Calculated properties

Compound & System & Method & Remark & a$_{iso}$(⁶⁷Zn) [MHz] & Principal ⁶⁷Zn HFCC (smallest in magnitude) [MHz] & Principal value of A(⁶⁷Zn) with the second-largest magnitude [MHz] & ⁶⁷Zn HFC tensor principal value of greatest magnitude [MHz] \\
\hline
InGaZnO$_{4}$ in the amorphous phase & Zn atom (neighbours O at 1.87, 1.99, 2.00 and 2.02 Å; H at 1.84 Å; nearest metal Zn at 2.82 Å; 1.84 Å from the defect) at an O vacancy holding two H (charge +1; as two H on metals; the missing O was bonded to 2 In, 1 Ga and 1 Zn; nearest metals Ga at 2.1 Å, In at 2.2 Å, Zn at 2.3 Å, In at 2.5 Å and Zn at 3.2 Å) & HSE06 on r2SCAN geometries & a learned potential made the glass; the structure isn't a minimum in HSE06; the isotropic part lacks core polarization; this form is never the stable one in HSE06 & -58.9 & -49.7 & -52.4 & -74.5 \\